alpha-Mg2V2O7 (P21/c), V on Mg's site, site 4e at 0.15 0.12 0.46 by HSE → trap level E$_{t}$ − E$_{v}$ (3+/2+) 0.32 eV, trap depth E$_{c}$ − E$_{t}$ (3+/2+) 4.46 eV, trap level E$_{t}$ − E$_{v}$ (2+/1+) 1.68 eV, trap depth E$_{c}$ − E$_{t}$ (2+/1+) 3.10 eV, trap level E$_{t}$ − E$_{v}$ (1+/0) 3.56 eV, trap depth E$_{c}$ − E$_{t}$ (1+/0) 1.22 eV
Mg2Mo3O8 (P63mc), N on O's site, site 2b at 1/3 2/3 0.82, in the growth that favours it most by r²SCAN with HSE06 band edges → defect formation energy at mid-gap 1.44 eV
GaAl3N4 (Cm), Si on Al's site, site 2a at 0.5 0 0.5 by DD-RSH-CAM → trap level E$_{t}$ − E$_{v}$ (1+/0) 5.60 eV, trap depth E$_{c}$ − E$_{t}$ (1+/0) 0.05 eV
FeGa3 (P42/mnm), (111) surface, ending in Ga over 2 Ga, from the bulk band edges by HSE → ionization potential (IP) 4.70 eV
8H-zinc sulfide, Li substitutional on Zn (LiZn), Wyckoff 2b, x = 1/3, y = 2/3, z = 0.12, at the chemical potential limit most favourable to the defect by r²SCAN with HSE06 band edges (remark: further charges may be stable) → defect formation energy ΔH$_{D}$,q (q = +1, E$_{F}$ = E$_{V}$) 1.38 eV, defect formation energy ΔH$_{D}$,q (q = 0, E$_{F}$ = E$_{V}$) 1.10 eV, defect formation energy ΔH$_{D}$,q (q = -1, E$_{F}$ = E$_{V}$) 1.53 eV
LaMg3Rh (P21/m), (010) surface, ending in 2 Mg over LaMgRh and, on the other side, ending in LaMgRh over 2 Mg by r²SCAN → mean E$_{surf}$ 0.89 J/m2, average isotropic surface stress (positive = tensile) 0.5 N/m
tetragonal magnesium orthotitanate by r²SCAN → formation enthalpy -3.16 eV per atom; vs measured: Mg2TiO4 (Fd-3m): formation enthalpy -2165 kJ/mol (298 K)
MgCaSrSbAs (Cmc2$_{1}$), C substitutional on Sb (CSb) by HSE → trap level E$_{t}$ − E$_{v}$ (2+/1+) 0.11 eV, trap depth E$_{c}$ − E$_{t}$ (2+/1+) 1.45 eV, trap level E$_{t}$ − E$_{v}$ (1+/0) 0.20 eV, trap depth E$_{c}$ − E$_{t}$ (1+/0) 1.36 eV, trap level E$_{t}$ − E$_{v}$ (0/1-) 0.78 eV, trap depth E$_{c}$ − E$_{t}$ (0/1-) 0.78 eV
MgSrSi$_{2}$ (Pnma), (100) surface, Si termination above Sr by r²SCAN → surface energy 0.97 J/m2
Pt$_{2}$PdCaO$_{6}$ (Cmmm), (001) surface, half a layer of Pt$_{2}$O$_{2}$ termination above CaPdO$_{4}$, from the bulk band edges by r²SCAN → CBM depth below vacuum 5.46 eV
rutile germanium dioxide (P4$_{2}$/mnm), vacancy–F defect pair (VGe–FO) by HSE (remark: F_O–v_Ge can rearrange into a lower defect; v_Ge can rearrange into a lower defect) → pair binding energy (isolated defects minus complex) for (F$_\text{O}$–Va$_\text{Ge}$)$^{2-}$ formed from F$_\text{O}^{1+}$ + Va$_\text{Ge}^{3-}$ 2.46 eV
RuVAs (F-43m), Sn substitutional on As (Sn$_\text{As}$), in the growth regime where the defect forms most readily by r²SCAN with HSE06 band edges → defect formation energy ΔH$_{D}$,q (q = 0, E$_{F}$ = E$_{V}$) 1.57 eV, defect formation energy ΔH$_{D}$,q (q = -1, E$_{F}$ = E$_{V}$) 1.58 eV